DFT results

According to r2SCAN, ScAlF6 (R-3) has an energy of mixing from AlF3 and ScF3 in the R-3c structure of -5.225 meV/atom.